Computed values

GGA-PBE gives LiNaClBr in R3m (+3% biaxial strain in the (0001) plane) a strain perpendicular to the (0001) plane of -1.889 %.
GGA-PBEsol predicts that LaLuO3 in P3m1 (+1% biaxial strain in the (0001) plane) has a strain perpendicular to the (0001) plane of -1.202 %.
PBE+D3(BJ) predicts that MoSSe in P-6m2 (-1% biaxial strain in the (0001) plane) has a strain perpendicular to the (0001) plane of 0.374 %.
r²SCAN gives NbWAl10 in P312 (+2% biaxial strain in the (0001) plane) a strain perpendicular to the (0001) plane of -0.953 %.
GGA-PBEsol gives HfZr in P-6m2 (+3% biaxial strain in the (0001) plane) a strain perpendicular to the (0001) plane of -2.272 %.
GGA-PBEsol gives HfMoN2 in P-6m2 (+1.5% biaxial strain in the (0001) plane) a strain perpendicular to the (0001) plane of -1.236 %.
GGA-PBEsol gives Ga7N2P5 in R3m (+0.5% biaxial strain in the (0001) plane) a strain perpendicular to the (0001) plane of -0.232 %.
GGA-PBEsol gives SrNi2Ag3 in P6/mmm (-0.5% biaxial strain in the (0001) plane) a strain perpendicular to the (0001) plane of 0.381 %.
GGA-PBE gives GaAl3O6 in R3 (-1.2% biaxial strain in the (0001) plane) a strain perpendicular to the (0001) plane of 0.645 %.
PBE+D3(BJ) gives Hf4S7Se in P3m1 (-1.5% biaxial strain in the (0001) plane) a strain perpendicular to the (0001) plane of 0.535 %.
GGA-PBE gives CdB2ZrO6 in R-3 (-1% biaxial strain in the (0001) plane) a strain perpendicular to the (0001) plane of 1.255 %.
GGA-PBEsol gives InAlSb2 in P3m1 (+0.5% biaxial strain in the (0001) plane) a strain perpendicular to the (0001) plane of -0.255 %.
GGA-PBE predicts that Cu4InGa3O8 in P-3m1 (-1.5% biaxial strain in the (0001) plane) has a strain perpendicular to the (0001) plane of 0.692 %.
rev-vdW-DF2 gives Sc2Ge2Te5 in P-3m1 (+0.75% biaxial strain in the (0001) plane) a strain perpendicular to the (0001) plane of -0.560 %.
r²SCAN+D3(BJ) predicts that W3NbS7Se in P3m1 (+2% biaxial strain in the (0001) plane) has a strain perpendicular to the (0001) plane of -0.661 %.
PBE+D3(BJ) predicts that In3GaSe3S in P3m1 (+1.5% biaxial strain in the (0001) plane) has a strain perpendicular to the (0001) plane of -0.973 %.